Calculated properties

CaYAuTe2Se (space group Cmcm)
functional: r²SCAN+rVV10
nearest neighbours (Au–Se): 2.67 Å
nearest neighbours (Au–Te): 2.73 Å
nearest neighbours (Y–Se): 2.96 Å
nearest neighbours (Ca–Se): 3.01 Å

La2RhSi (space group Amm2)
functional: r2SCAN meta-GGA
formation energy: -0.80 eV per atom

tetragonal Ti<sub>3</sub>IrGa<sub>2</sub> (space group P4/mmm)
functional: r2SCAN meta-GGA
formation energy: -0.57 eV per atom

monoclinic V<sub>2</sub>FePt<sub>2</sub> (space group C2/m)
functional: r2SCAN meta-GGA
calculated band gap: 0.00 eV

monoclinic Ca<sub>2</sub>Cu<sub>2</sub>HfS<sub>5</sub> (space group C2/m)
functional: HSE06 hybrid DFT
calculated least direct gap: 1.26 eV
calculated band gap with spin-orbit coupling: 1.03 eV
calculated least direct gap with spin-orbit coupling: 1.26 eV

orthorhombic SrMgAgIn<sub>2</sub> (space group Imm2)
functional: r2SCAN meta-GGA
formation energy: -0.38 eV per atom

hexagonal Zr<sub>6</sub>AlSb<sub>2</sub> (space group P-62m)
functional: r2SCAN meta-GGA
electrons per atom (filled shells, Sb 5p): 3.7
band centre from the Fermi level (filled shells, Sb 5p): -3.55 eV

cubic Pt<sub>6</sub>ZnSb (space group Fm-3m)
functional: r2SCAN meta-GGA
shear modulus: 60.0 GPa
Young's modulus: 165 GPa
Poisson ratio: 0.38
density: 18 g/cm³
hydrostatic bulk modulus: 224 GPa
universal anisotropy index: 0.26

orthorhombic Hf<sub>2</sub>Pd<sub>3</sub> (space group Cmcm)
functional: r2SCAN meta-GGA
reflectance (450 nm): 34 %
reflectance (550 nm): 38 %
reflectance (633 nm): 40 %
reflectance (650 nm): 40 %

triclinic CaBi<sub>6</sub>V<sub>4</sub>O<sub>20</sub> (space group P-1)
functional: r2SCAN meta-GGA
electron mass (at 11° from [10−1]): 2.0 m_e
electron mass (at 27° from [111]): 4.8 m_e
electron mass (at 12° from [1−11]): 5.4 m_e

tetragonal Hf<sub>2</sub>VPd<sub>9</sub> (space group P4/mmm)
functional: r2SCAN meta-GGA
formation energy: -0.68 eV per atom

orthorhombic TaNb<sub>5</sub>Ru<sub>6</sub> (space group Cmmm)
functional: r2SCAN meta-GGA
mean Bader basin volume (Ta): 12.7 Å³
mean Bader basin volume (Nb): 13.5 Å³
mean Bader basin volume (Ru): 18.3 Å³

monoclinic YAg<sub>2</sub>Au<sub>8</sub> (space group C2/m)
functional: r2SCAN meta-GGA
states at the Fermi level per eV per atom of its element (Y 4d): 0.58
states at the Fermi level per eV per atom of its element (Ag 4d): 0.042
states at the Fermi level per eV per atom of its element (Au 5d): 0.063

monoclinic C<sub>18</sub>H<sub>10</sub>Cd<sub>2</sub>N<sub>4</sub>O<sub>12</sub> (space group C2/m)
functional: r²SCAN+rVV10
field gradient Vzz (Cd): -4.69 ×10²¹ V/m²
field gradient's asymmetry (Cd): 0.91

monoclinic Sr<sub>2</sub>InMoO<sub>6</sub> (space group P2<sub>1</sub>/c)
functional: HSE06 hybrid DFT
calculated least direct gap: 1.66 eV

triclinic C<sub>12</sub>H<sub>11</sub>Cl<sub>2</sub>HgNOS (space group P-1)
functional: HSE06 hybrid DFT
calculated least direct gap: 3.69 eV
calculated band gap with spin-orbit coupling: 3.63 eV
calculated least direct gap with spin-orbit coupling: 3.69 eV